First-principles data

trigonal In2 La1 Y1 Zn2 in #164 by DFT (r2SCAN) => calculated band gap 0.0 eV
trigonal H6 K1 Li1 Rb1 Rh1 in #156 by DFT (r2SCAN) => calculated band gap 3.5 eV
rhombohedral Br1 Cl1 Sr1 in #166 by TASK => calculated band gap 7.2 eV
trigonal Al2 As6 Ga1 In3 in #156 by hybrid DFT (HSE06) => calculated band gap 0.9 eV